Simulation summary

According to r²SCAN+rVV10, the band of the Hf-O stretch of O bonded to three Hf (mixed with the antisymmetric Hf-O stretch of O bonded to three Hf; the lower in wavenumber of 2 such; one mode per cell) at the reacting site after the step O-H* + O-HfCl3* → (O)2HfCl2* + HCl (earlier: HfCl4 binds at O-H and loses Cl as HCl; one surface proton had also moved) on hydroxylated (001) face of monoclinic-phase HfO2 with bridge-bonded OH at an areal density of 7.6 nm⁻² (cell area 1.1 nm²) (remark: the product may have lower forms) has an average length of the stretching bonds of 2.157 Å and a longitudinal Cartesian force constant between the bonded atoms of 3.8 eV/Å².

According to PBEsol, the band of the antisymmetric W-F stretch of F bonded to Ru and W (one mode per cell) at the reacting site after the step WF5* → WF4* + F* (earlier: WF6 dissociates at its bond to F) on clean Ru(0001) surface (cell area 1.0 nm²) (remark: the product may have lower forms) has an average length of the stretching bonds of 1.940 Å.

At the PBEsol level, the band of the Si-O stretch of OH bonded to Si (mixed with the bend of OH bonded to Si; motion of the slab's own bonds; 6 modes per cell) at the reacting site after the step Hf-O-H* + TiCl4 → Hf-O-TiCl3* + HCl (earlier: HfCl4 binds at O-H and loses Cl as HCl, then H2O replaces the grafted group's Cl with OH, releasing HCl (three times)) on alpha-cristobalite SiO2 (101) surface carrying 4.9 × 10¹⁴ single silanols/cm² (cell area 1.6 nm²) (remark: the product may have lower forms) shows an average length of the stretching bonds of 1.625 Å.

According to r²SCAN+rVV10, the band of the symmetric N-C stretch of CH3 bonded to N (one mode per cell) at the reacting site after the step SiMe3(NMe2) → SiMe3* + NMe2* on Mo(110) with O occupying threefold hollows at half-monolayer coverage, (2×1) (cell area 1.1 nm²) (remark: the product may have lower forms) has an average length of the stretching bonds of 1.466 Å and a longitudinal Cartesian force constant between the bonded atoms of 17.5 eV/Å².

At the PBEsol level, the band of the Rh-N stretch of NH2 bonded to N and Rh (mixed with the skeletal bend at NH bonded to N and two Rh; one mode per cell) at the reacting site after the step N2H4 → NHNH2* + H* (N2H4 dissociates at a bond to H) on clean Rh(111) surface (cell area 1.0 nm²) (remark: the product may have lower forms) shows an average length of the stretching bonds of 2.097 Å.

At the r²SCAN+rVV10 level, the band of the antisymmetric Mo-O stretch of O bonded to Mo (one mode per cell) at the reacting site after the step Ge-H* + MoO2Cl2 → Ge-MoO2Cl* + HCl on H/Ge(111) at 1 ML coverage (one H atop each surface Ge) (cell area 1.2 nm²) (remark: the product may have lower forms) shows an average length of the stretching bonds of 1.688 Å and a longitudinal Cartesian force constant between the bonded atoms of 48.5 eV/Å².

At the rev-vdW-DF2 level, the band of the Si-Cl stretch of Cl bonded to Si (one mode per cell) at the reacting site after the step SiHCl3(g) → SiHCl2* + Cl* (at two neighbouring top atoms (bare Si and bare Si)) on (111)-oriented silicon with hydrogen surface termination outside the reaction site (cell area 1.2 nm²) (remark: the product may have lower forms) shows an average length of the stretching bonds of 2.102 Å.

At the r²SCAN+rVV10 level, the band of the Si-N stretch of NH2 bonded to Si (mixed with the motion of the slab's own bonds; 7 modes per cell) at the reacting site before the step N-H* + MoF6 → N-MoF5* + HF on β-Si3N4(0001) with 6.0 NH2 and 6.0 NH per nm² (1.5 nm² cell) (remark: other bonds also changed, which the equation doesn't show) shows an average length of the stretching bonds of 1.728 Å and a longitudinal Cartesian force constant between the bonded atoms of 20.2 eV/Å².

At the r²SCAN+rVV10 level, the band of the O-H stretch of hydrogen-bonded OH bonded to two Al and Ru (one mode per cell) at the reacting site after the step Ru(chd)(CO)3 → Ru(chd)(CO)2* + CO (chd = 1,3-cyclohexadiene) on hydroxyl-terminated α-Al2O3(0001) (15.3 μ-OH/nm²) (cell area 1.4 nm²) (remark: the product may have lower forms) shows an average length of the stretching bonds of 0.981 Å, a longitudinal Cartesian force constant between the bonded atoms of 41.0 eV/Å² and a hydrogen-bonded H···O separation of 2.06 Å.

At the rev-vdW-DF2 level, the band of the W-F stretch of F bonded to Mo and W (mixed with the antisymmetric Mo-F stretch of F bonded to Mo and W; 3 modes per cell) at the reacting site after the step MoF6 → MoF5* + F* on clean W(110) surface (cell area 1.1 nm²) (remark: the product may have lower forms) shows an average length of the stretching bonds of 2.140 Å.

At the r²SCAN+rVV10 level, the band of the In-O stretch of OH bonded to Ga and In (mixed with the skeletal bend at OH bonded to Ga and In; skeletal bend at Mo bonded to Cl and four O; one mode per cell) at the reacting site before the step O-H* + O-MoO2Cl* → (O)2MoO2* + HCl (earlier: MoO2Cl2 binds at O-H and loses Cl as HCl) on a-InGaZnO4 surface at a coverage of 6.9 OH/nm² (cell area 1.2 nm²) (remark: one small patch, and a learned potential made the glass) shows an average length of the stretching bonds of 2.171 Å and a longitudinal Cartesian force constant between the bonded atoms of 5.3 eV/Å².